According to r2SCAN, a neutral Si-on-Te antisite in Na2SiTeO6 (R3) (40-atom cell) has a net spin magnetic moment per cell of 2 μB and a max. atomic spin moment m_s of 0.481 μB.